Computed values

| Compound | Space group | Method | Result |
|---|---|---|---|
| monoclinic potassium hexabromostannate | - | r2SCAN+rVV10 | elastic stiffness constant C$_{11}$ 21.8 GPa; elastic stiffness constant C$_{12}$ 11.1 GPa; elastic stiffness constant C$_{13}$ 14.6 GPa; elastic stiffness constant C$_{22}$ 19.1 GPa; elastic stiffness constant C$_{23}$ 12.9 GPa; elastic stiffness constant C$_{33}$ 23.0 GPa |
| C18H32Cl2N2O4 | P-1 | r2SCAN+rVV10 | elastic stiffness constant C$_{44}$ 8.9 GPa; elastic stiffness constant C$_{55}$ 7.7 GPa; elastic stiffness constant C$_{66}$ 4.4 GPa; elastic stiffness constant C$_{14}$ 1.5 GPa; elastic stiffness constant C$_{15}$ -0.2 GPa; elastic stiffness constant C$_{16}$ -1.4 GPa |